First-principles data

Mg at the Al site of the Σ11 (113) symmetric tilt grain boundary about [1-10] in L1₂ Al<sub>3</sub>Sc, solute coverage 0.9 atoms/nm² by RPBE (remark: not checked against measurements) => segregation energy at the most favorable site relative to the corresponding bulk Al<sub>3</sub>Sc site, negative if segregating -0.13 eV